Compound  Symmetry  Method  Remark  Result
Ba7SrO8  P-6m2  DFT-r2SCAN  -  hole effective mass (harmonic mean over directions) 0.955 m_e; frequency of the highest optical mode at Γ in the computed cell 441.0 cm^-1; ΔH<sub>mix</sub> relative to BaO (P63/mmc) and SrO (P63/mmc) 11.24 meV atom⁻¹
KH<sub>2</sub>I  Pmmn  DFT (LDA)  doubtful  hole effective mass (harmonic mean over directions) 1.585 m_e
Zn<sub>2</sub>BeMgO<sub>4</sub>  I-42m  DFT-PBEsol  -  hole effective mass (harmonic mean over directions) 0.829 m_e; arithmetic mean of the Voigt and Reuss shear moduli 57.84 GPa; E<sub>Hill</sub> 154.1 GPa; C11 203.9 GPa; C12 127.0 GPa
InSiO<sub>3</sub>  P-31m  r2SCAN+D3(BJ)-ATM  -  hole effective mass (harmonic mean over directions) 1.020 m_e; frequency of the highest optical mode at Γ in the computed cell 887.4 cm^-1
MgGeTeO<sub>6</sub>  P312  DFT-HSE06  doubtful  hole effective mass (harmonic mean over directions) 3.175 m_e
IrVGe  F-43m  LAK  -  hole effective mass (harmonic mean over directions) 0.795 m_e
Sn<sub>2</sub>CaSrTe<sub>4</sub>  P2/m  DFT-r2SCAN  -  hole effective mass (harmonic mean over directions) 0.278 m_e
CuAgCdSiTe4  I-4  DFT-PBEsol  doubtful: the gap is so narrow that the bands may be inverted  hole effective mass (harmonic mean over directions) 0.115 m_e
ScAgCr2O8  I-4m2  mBJ  -  hole effective mass (harmonic mean over directions) 2.716 m_e
Hf3SrBaSe8  Cm, No. 8  DFT-r2SCAN  doubtful  hole effective mass (harmonic mean over directions) 0.794 m_e
AlGaLi<sub>2</sub>Se<sub>4</sub>  I-42m  DFT-PBEsol  doubtful  hole effective mass (harmonic mean over directions) 1.044 m_e
Mg2Ga2Se5  P-3m1  DFT (LDA)  -  hole effective mass (harmonic mean over directions) 0.357 m_e
AgLi<sub>3</sub>Br<sub>4</sub>  I-42m  DFT-PBEsol  doubtful  hole effective mass (harmonic mean over directions) 1.280 m_e
Zn<sub>5</sub>SSe<sub>4</sub>  I-4m2  DFT (LDA)  -  hole effective mass (harmonic mean over directions) 0.251 m_e
Ga<sub>3</sub>TlTe<sub>4</sub>S<sub>4</sub>  P1  DFT-PBEsol  -  hole effective mass (harmonic mean over directions) 0.698 m_e
Li2Ga2SeSTe2  P1  rev-vdW-DF2  -  hole effective mass (harmonic mean over directions) 0.396 m_e